Simulation summary

When orthorhombic B4 Ca1 Rh1 (No. 65) is calculated with r2SCAN, the incompressibility is 195 GPa. When monoclinic Ca2 Cu1 Ga2 (No. 12) is calculated with r2SCAN, the incompressibility is 52 GPa. We ran r2SCAN on orthorhombic S1 Ti2 (No. 58) and found that its CIELAB lightness L* is 78, its colour parameter a* is 1, its CIELAB b* (+ yellow, − blue) is 2 and its C*_ab is 2. When orthorhombic Cu1 Ga1 Se3 Ti1 (No. 63) is calculated with HSE06, the calculated minimum direct energy gap is 0.28 eV, the calculated electronic band gap E_g with SOC included is 0.22 eV and the calculated minimum direct band gap with spin-orbit coupling is 0.27 eV. We ran r2SCAN on orthorhombic Mg6 Pt1 (No. 63) and found that its bulk resistivity times mean free path along the axis where the product is largest is 18.9 ×10⁻¹⁶ Ω m². We ran r2SCAN on tetragonal In1 Ni2 Ti1 (No. 123) and found that its CIELAB lightness L* is 75, its colour parameter a* is 2, its CIELAB b* (+ yellow, − blue) is -2 and its C*_ab is 3. We ran r2SCAN on tetragonal Mn2 Ti1 W1 (No. 123) and found that its absorption cross section per unit volume of a small sphere in water from 400 to 700 nm is 6.7 μm²/μm³ and its absorption cross section per unit volume of a small sphere in water from 700 to 1350 nm is 1.9 μm²/μm³. When orthorhombic F7 Sc2 Tl1 (No. 65) is calculated with r2SCAN, the avg. Bader vol. (Tl) is 28.3 Å³, the avg. Bader vol. (Sc) is 8.0 Å³ and the avg. Bader vol. (F) is 14.1 Å³. When In5Al (P4/mmm) is calculated with r2SCAN, the real relative permittivity (n² − k²) at 633 nm is -46 and the imaginary part of the relative permittivity at 633 nm is 14. When Ca3Co4Ga4 (I-43m) is calculated with r2SCAN, the quasi-static Q_LSPR (−ε_1/ε_2) at 633 nm is 0.05, the α_s (opaque sample) is 45 %, the luminous transmittance T_lum for a 10 nm thin film is 29 % and the average interband contribution to Im(ε) in the 800–2500 nm range is 37. We ran r2SCAN on orthorhombic Co1 Fe2 P2 Ru1 (No. 26) and found that its V/N is 11.3 Å^3/atom. We ran r2SCAN on hexagonal Mg3 Pd2 Y3 Zn1 (No. 189) and found that its interband ε_2 at 3 eV is 9.2 and its interband ε_2 at 5 eV is 5.4. When hexagonal As1 Te1 Zr2 (No. 194) is calculated with r2SCAN, the Fermi-level DOS including spin-orbit effects is 0.42 per eV per atom. When orthorhombic Mg6 Sr1 Y5 (No. 71) is calculated with r2SCAN, the normalized volume derivative of the magnetic moment, (V/M)(dM/dV) is 0.22 and the bulk modulus (K) is 39.3 GPa. When cubic Ag1 Sc5 Se8 (No. 216) is calculated with r2SCAN+rVV10, the energy separation between the two highest valence bands is 0.00 eV. When cubic Ba1 F12 Na4 Pd3 (No. 204) is calculated with r2SCAN, the energy separation between the two highest valence bands is 0.01 eV. When tetragonal N5 P1 Y3 (No. 140) is calculated with r2SCAN, the mean Bader charge on yttrium atoms is 2.06 e, the mean Bader charge on phosphorus atoms is 3.55 e and the mean Bader charge on nitrogen atoms is -1.95 e. We ran r2SCAN+rVV10 on C7H5MnNO5 (P21/c) and found that its splitting between the top valence band and the next same-spin band is 0.00 eV. When cubic Gd1 Ni2 (No. 227) is calculated with r2SCAN, the absorption cross section per unit volume of a small sphere in water from 400 to 700 nm is 13 μm²/μm³ and the absorption cross section per unit volume of a small sphere in water from 700 to 1350 nm is 3.6 μm²/μm³. We ran r2SCAN on CaNi2In2 (C2/m) and found that its shear modulus G is 27.4 GPa, its Young's modulus of elasticity is 72.7 GPa, its ν is 0.33, its ρ_calc is 6.41 g/cm3, its bulk modulus (K) is 70.0 GPa and its universal elastic anisotropy index is 0.73. When Y5Tc2O12 (C2/m) is calculated with r2SCAN, the valence-band hole effective mass at an angle of 2° to a is 2.2 m0, the b-axis hole effective mass is 9.1 m0 and the m_h at 2° to the (001) plane normal is 12 m0. When tetragonal ordered SrCu2Sb0.5As1.5 (No. 115) is calculated with r2SCAN, the avg. Bader vol. (Sr) is 18.3 Å³, the avg. Bader vol. (Cu) is 15.1 Å³, the avg. Bader vol. (Sb) is 25.7 Å³ and the avg. Bader vol. (As) is 24.3 Å³. We ran r2SCAN+rVV10 on tetragonal Cl1 Po1 Sm1 (No. 129) and found that its in-plane (ab) hole effective mass is 0.26 m0 and its effective hole mass along the crystallographic c axis is 2.1 m0. When cubic O6 Pu1 Ra2 U1 (No. 225) is calculated with r2SCAN+U, the splitting between the top valence band and the next same-spin band is 0.04 eV and the energy spacing ΔE between the α- and β-spin valence-band tops is 2.90 eV.